Computed values

PBEsol on HSE06 geometries gives the Ca$_{\mathrm{Hf}}$–S$_{\mathrm{O}}$ pair in m-HfO$_{2}$ (charge -1, spin 1/2, on the O site with 3 Hf at a mean 2.08 Å, about C1 symmetry, nucleus: O with 3 Hf at 2.09 to 2.20 Å and 1 Ca at 2.35 Å, 2.94 Å from the atom with the most spin) (remark: this charge is never the stable one) a Fermi contact hyperfine coupling a$_{iso}$ of ¹⁷O of -11.1 MHz, an anisotropic ¹⁷O hyperfine coupling constant b (A∥ = a + 2b) of -6.23 MHz, a ¹⁷O NQCC of 0.62 MHz and a spin-up minus spin-down electron count in the atom's Voronoi cell of 0.043 electrons. r2SCAN on HSE06 geometries predicts that La on Al's site next to interstitial Cu in α-Al2O3 (space group R-3c) (charge +3, spin 1, about C1 symmetry, nucleus: O with 1 Cu at 1.91 Å and 4 Al at 1.95 to 2.11 Å, 1.91 Å from the atom with the most spin) (remark: in a test radical the isotropic part was over 25% off the all-electron value) has a Fermi contact hyperfine coupling a$_{iso}$ of ¹⁷O of -22.4 MHz and an anisotropic ¹⁷O hyperfine coupling constant b (A∥ = a + 2b) of -15.7 MHz. PBEsol on HSE06 geometries gives the C$_{\mathrm{O}}$–Nb$_{\mathrm{Zr}}$ pair in monoclinic ZrO$_{2}$ (space group P2$_{1}$/c) (charge -2, spin 1/2, on the O site with 4 Zr at a mean 2.21 Å, about C1 symmetry, nucleus: O with 2 Zr at 2.05 to 2.12 Å and 1 Nb at 2.10 Å, 2.1 Å from the atom with the most spin) a Fermi contact hyperfine coupling a$_{iso}$ of ¹⁷O of 4.29 MHz, an anisotropic ¹⁷O hyperfine coupling constant b (A∥ = a + 2b) of -1.55 MHz, a ¹⁷O NQCC of -1.49 MHz and a spin-up minus spin-down electron count in the atom's Voronoi cell of 0.031 electrons. DD-PBE0 on HSE06 geometries gives Al on Ga's site next to Be on Ga's site in β-Ga2O3 (space group C2/m) (charge 0, spin 1/2, on the Ga site with 4 O at a mean 1.84 Å and the Ga site with 6 O at a mean 2.00 Å, about C1 symmetry, nucleus: O with 1 Be at 1.60 Å and 2 Ga at 1.83 to 1.94 Å, 2.7 Å from the atom with the most spin, the lower in isotropic coupling's size of 2 such) a Fermi contact hyperfine coupling a$_{iso}$ of ¹⁷O of -2.98 MHz, an anisotropic ¹⁷O hyperfine coupling constant b (A∥ = a + 2b) of -3.76 MHz, a ¹⁷O NQCC of 5.62 MHz and a spin-up minus spin-down electron count in the atom's Voronoi cell of 0.019 electrons.